MgCuGa2 (space group Pnma) | r²SCAN | net magnetization: 0.00 μB per atom
CsAg7Bi8F32 (space group I4/mmm) | GGA-PBEsol | net magnetization: 0.00 μB per atom
LiBi4S7 (space group P-3m1) | r2SCAN+rVV10 (remark: the magnetic order is undecided) | net magnetization: 0.03 μB per atom
Ir4SnSb3 (space group Pmm2) | r²SCAN | net magnetization: 0.00 μB per atom